Compound, Space group, System, Functional, Result, lab value
Sr2Zn3O5, Immm, -, HSE06, hole Fermi surface complexity factor (HSE06) 5.4; HSE06 hole effective mass along the lightest direction 0.48 mₑ; largest principal hole effective mass (HSE06) 23.56 mₑ; smallest HSE06 direct gap between the top two valence bands near the band edge 0.56 eV; assured valence-band Fermi surface complexity factor Nv*K* from HSE06 5.4; assured hole density-of-states effective mass (HSE06) 4.05 mₑ, -
K4SnSe4, Pnma, -, r²SCAN+rVV10, theoretical density 3.21 g cm⁻³; ΔE vs. competing phases -34 meV per atom; cohesive energy (E_coh) 3.20 eV atom⁻¹, "K4SnSe4 (orthorhombic): density = 3.13 g/cm³ (single crystal, calculated from X-ray cell)"
L12 Au₃Ag, "Pm-3m, cubic", -, r²SCAN, net magnetization 0.0 Bohr magnetons per atom, -
MoTa₄C₄, "I4/m, tetragonal", -, "the Boltzmann equation for a metal (on r²SCAN's electron-phonon coupling, with PBEsol's spin-orbit correction)", "conduction-electron mean free path at 300 K calculated with r2SCAN plus any correction for spin-orbit interaction 7.2 nm; phonon-limited electrical resistivity at 300 K (r2SCAN, including any spin-orbit correction) 30.12 uOhm cm; r2SCAN resistivity of a square wire of width 8 nm at 300 K, including any spin-orbit correction 42.9 uOhm cm; Drude relaxation time at 300 K (r2SCAN, with any spin-orbit correction) 11.2 fs; resistivity anisotropy ρ_max/ρ_min 1.53; electron-phonon resistivity at 300 K along the direction of highest conductivity 26.65 uOhm cm", -
Pd₈LiSb₂, "Immm, orthorhombic", -, r²SCAN, theoretical density 10.29 g cm⁻³; ΔE vs. competing phases 40 meV per atom; cohesive energy (E_coh) 3.98 eV atom⁻¹; DOS at the Fermi level 0.29 per eV per atom, -
CdSrK₂P₂, "Pmc2₁, orthorhombic", -, TASK, calculated difference between the minimum direct gap and the fundamental gap with the TASK functional 0.02 eV, -
InBiBa₂S₅, "Cmc2₁, orthorhombic", -, r²SCAN, r2SCAN-calculated ε_inf 6.25, -
GaNa₅Ge₂, "Ibam, orthorhombic", -, r²SCAN, formation energy per atom -0.1 eV atom⁻¹, -
Hg2BeTe3, Cmc21, -, r²SCAN+rVV10, net magnetization 0.0 Bohr magnetons per atom, -
ScDy₂, "P6₃/mmc, hexagonal", -, "r²SCAN, with independent particles", extinction coefficient k of the film at 365 nm 2.69; film n at 365 nm 1.68, -
ordered Mg₀.₂₅Cd₀.₇₅Se, "P-43m, cubic", "temperature: 600, bands: hse06, carriers: holes, doping: 19", "AMSET without the carriers' screening of phonons (r²SCAN's bands fitted to HSE06's, without spin-orbit coupling)", "S (AMSET, p = 10¹⁹ cm⁻³, T = 600 K) 513 uV/K; p-type PF_max (AMSET, 600 K) 16.7 μW/(cm K²); peak thermoelectric power factor (PF) for holes along the most favorable axis calculated with AMSET at 600 K 16.7 μW/(cm K²); best-to-worst-axis S²σ ratio at 600 K from AMSET, at the hole concentration that maximises the best-axis S²σ 1.0; peak p-type ZT at 600 K with an assumed lattice thermal conductivity 0.65", -
Au₂MgLi₃, "P-3m1, trigonal", -, r²SCAN, theoretical density 7.55 g cm⁻³; ΔE vs. competing phases 6 meV per atom; cohesive energy (E_coh) 2.69 eV atom⁻¹; DOS at the Fermi level 0.28 per eV per atom, -